DFT results

At the r2SCAN+D3(BJ) level, Sc₂In₂Se₅S (Cm, monoclinic) (remark: without LO-TO splitting) shows a highest phonon wavenumber at q = 0 (without LO–TO splitting) of 305 cm-1. At the PBEsol level, AuCuBr₆ (R-3, rhombohedral) (remark: without LO-TO splitting) shows a highest phonon wavenumber at q = 0 (without LO–TO splitting) of 200 cm-1. At the PET-OMat-S (machine-learned potential) level, TiNi2Si (P63/mmc) (remark: without LO-TO splitting) shows a highest phonon wavenumber at q = 0 (without LO–TO splitting) of 389 cm-1. At the PBEsol level, Y₂CN₂O₂ (P6₃/mmc, hexagonal) (remark: without LO-TO splitting) shows a highest phonon wavenumber at q = 0 (without LO–TO splitting) of 2203 cm-1. According to PBEsol, Cu₂Al₂SeS₃ (C2, monoclinic) (uniaxial [010] strain of -1%) (remark: without LO-TO splitting) has a highest phonon wavenumber at q = 0 (without LO–TO splitting) of 432 cm-1. At the r2SCAN level, CuPb2As3 (Cc) (+3% biaxial strain in the (010) plane) (remark: without LO-TO splitting) shows a highest phonon wavenumber at q = 0 (without LO–TO splitting) of 216 cm-1. According to r2SCAN, PtPd3 (Pm-3m) (on the lattice of PtNi3) (remark: without LO-TO splitting) has a highest phonon wavenumber at q = 0 (without LO–TO splitting) of 358 cm-1. At the r2SCAN level, CdPt₅P (P4/mmm, tetragonal) (remark: without LO-TO splitting) shows a highest phonon wavenumber at q = 0 (without LO–TO splitting) of 323 cm-1. According to PET-OMat-S (machine-learned potential), Ta₂TiWC₃ (R3m, rhombohedral) (remark: without LO-TO splitting) has a highest phonon wavenumber at q = 0 (without LO–TO splitting) of 676 cm-1. According to r2SCAN, WSi (P4/nmm, tetragonal) (remark: without LO-TO splitting) has a highest phonon wavenumber at q = 0 (without LO–TO splitting) of 390 cm-1. At the SevenNet-0 (machine-learned potential) level, trimanganese silicide (P6₃/mmc, hexagonal) (with the lattice vectors of Mn₃Ge) (remark: without LO-TO splitting) shows a highest phonon wavenumber at q = 0 (without LO–TO splitting) of 274 cm-1. At the r2SCAN level, ScBiO₃ (Cc, monoclinic) ((100) in-plane biaxial strain of +3%, no out-of-plane cell relaxation) (remark: without LO-TO splitting) shows a highest phonon wavenumber at q = 0 (without LO–TO splitting) of 623 cm-1.